Simulation summary

a-HfO2 (6.7 OH/nm²), reaction C2H5S2* → C2H4S + S* + H* at a full inhibitor layer of 1,2-ethanedithiol (bound by ethanedithiol + OH* → C2H5S2* + H2O; 3.3 per nm²), 1.19 nm² cell
functional: ωB97M-V//r²SCAN+rVV10
remark: r2SCAN+rVV10 missed its lab check on layers' densities and losses; one patch of a glass that a learned potential made
ΔE‡: 2.67 eV
reaction energy excluding product desorption: 1.20 eV
E_rxn, separated final state: 1.96 eV
ΔE_des (gaseous product): 0.76 eV